First-principles data

When TiPt in Cmcm is calculated with r²SCAN (remark: doubtful: it relaxed to a cell whose proportions differ from the given one's by over 8%), the DOS within ~0.2 eV of EF is 0.362 states/eV per atom, the avg. Fermi velocity vF is 3.231 10⁵ m/s, the direction-averaged Drude plasma frequency is 3.003 eV and the orientation-averaged ρλ product is 28.67 10⁻¹⁶ Ω m².

When Ca2CuNiIn4 in Amm2 is calculated with r²SCAN, the DOS within ~0.2 eV of EF is 0.369 states/eV per atom.

When TaP in I4_1md (uniaxial [001] strain of -3.6%, laterally clamped) is calculated with vdW-DF2, the lowest q = 0 optical phonon frequency ν_opt (minus sign if imaginary) is 132.1 cm⁻¹.

When Y3Zn2 in Cmmm is calculated with r²SCAN+SOC, the mean atomic volume is 26 Å3/atom.

We ran GGA-PBEsol on RbBiOTe in R3m and found that its formation energy per atom is -0.8 eV per atom.

We ran PET-OMat-S (machine-learned potential) on In2Ga2AlSb5 in R3m and found that its formation energy per atom is -0.1 eV per atom.

When BaMnNiAs2 in F222 is calculated with LDA, the total magnetic moment per atom is 0.5 μB per atom.

When Cs3RbK2Au3Cl3 in Cm is calculated with SCAN+rVV10, the electron effective mass is 0.45 mₑ.

When FePdPt2 in P4/mmm (uniaxial strain ε = -1.5% along [110]) is calculated with PET-OMat-S (machine-learned potential) (remark: without LO-TO splitting), the maximum zone-center phonon frequency (no LO-TO splitting) is 205 cm⁻¹.

We ran HSE on TiNiCoAl in F-43m (remark: doubtful: a missing or small moment may come from starting with too little spin, or none) and found that its formation energy per atom is -0.5 eV per atom.

We ran PBEsol+DMFT on Co2AgAl in Fmmm and found that its max. long-lived d moment (PM state) is 1.058 μB, its max. instantaneous d moment is 1.630 μB and its quasiparticle mass renormalisation is 3.509.

We ran r²SCAN on Na3Ca3P2Sb in P-62m and found that its maximum zone-centre phonon frequency ω_max of the modelled cell is 248.0 cm⁻¹.